Calculated properties

Calculations on HfCl4 adsorbed on a full inhibitor layer of methanesulfonic acid (bound by MeSO3H + NH2* → CH3SO3* + NH3; 3.4 per nm²), less one molecule per cell, on amorphous Si3N4 film surface with NH2 and NH site densities of 4.3 and 4.3 nm⁻², respectively (1.16 nm² of surface per supercell) with r2SCAN+rVV10 (remark: not checked against measurements; a better pose may have been missed; one patch of a glass that a learned potential made; the slab has a lower form) yield an adsorption energy of the intact molecule, negative when bound of -1.19 eV.

Calculations on tris(dimethylamino)silane adsorbed on SiOCH model surface of methylated a-SiO2 (2.8 Si-CH3/nm², 1.4 OH/nm²) (1.45 nm² of surface per supercell) with rev-vdW-DF2//r2SCAN+rVV10 (remark: not checked against measurements; one patch of a glass that a learned potential made; the slab may have a lower form) yield an adsorption energy of the intact molecule, negative when bound of -0.82 eV.

Calculations on tetrakis(ethylmethylamido)hafnium adsorbed on Ru(0001) (clean surface) (1.01 nm² of surface per supercell) with optB88-vdW//r2SCAN+rVV10 (remark: not checked against measurements; crowded by its periodic images) yield an adsorption energy of the intact molecule, negative when bound of -3.10 eV.

With r2SCAN+rVV10, we obtain for MoCl5 adsorbed on a full inhibitor layer of iodoethane (bound by EtI → C2H4* + I* + ½ H2; 2.7 per nm²) on W(110) (clean surface) (1.48 nm² of surface per supercell) (remark: not checked against measurements; it binds more strongly between the inhibitors; the adsorbed precursor is ionized, so this holds only at about one per cell) an adsorption energy of the intact molecule, negative when bound of -1.76 eV.

With optB88-vdW//r2SCAN+rVV10, we obtain for tetrakis(dimethylamido)hafnium adsorbed on a full inhibitor layer of butanethiol (bound by BuSH + OH* → C4H9S* + H2O; 3.3 per nm²) on amorphous HfO2 with 6.7 OH/nm² (1.19 nm² of surface per supercell) (remark: not checked against measurements; one patch of a glass that a learned potential made) an adsorption energy of the intact molecule, negative when bound of -1.14 eV.